DFT results

[DFT (r2SCAN)] In₄Al₂Te₃Se₃, two-dimensional (2D) nanosheet (remark: doubtful): ionization energy = 5.8 eV
[DFT (LDA)] Cd₃S₂Se (space group P3m1), (112̄0) face, t_film = 8.5 Å: ionization energy = 6.1 eV
[HSEsol] ordered Cd₀.₅Hg₀.₅Se₀.₅Te₀.₅ (space group P3m1), (112̄0) face, t_film = 8.9 Å: ionization energy = 6.0 eV
[hybrid DFT (HSE06)] anatase titanium(IV) oxide (space group I4₁/amd), (110) face, t_film = 6.7 Å: ionization energy = 7.5 eV; vs measured: TiO2 (anatase, I41/amd): ionisation energy 7.3 eV (valence band maximum relative to vacuum)
[PBE+D3(BJ)] Bi₂YSbS₆ (space group Cm), two-dimensional (2D) nanosheet, 1-layer-thick film (remark: doubtful): ionization energy = 5.9 eV
[DFT (PBE)] PbCdSeTe (space group R3m), (11-20) surface, 8.7 Å film: ionization energy = 5.1 eV
[DFT (PBE)] ZrHfSeSO₄, two-dimensional (2D) nanosheet (remark: doubtful): ionization energy = 5.1 eV
[DFT (PBEsol)] rutile germanium(IV) oxide, (110) face, t_film = 9.5 Å: ionization energy = 7.6 eV
[PBE+D3(BJ)] PbFCl-type BaFI, (100) face, t_film = 6.9 Å: ionization energy = 4.8 eV
[hybrid DFT (HSE06)] ZrSeTe, sheet: ionization energy = 5.0 eV
[DFT (PBE)] ordered Al₀.₅Ga₀.₅Te₀.₅Se₀.₅, two-dimensional (2D) nanosheet (remark: doubtful): ionization energy = 5.3 eV
[DFT (PBE)] ZrHfSeS₂O₃, two-dimensional (2D) nanosheet (remark: doubtful): ionization energy = 5.3 eV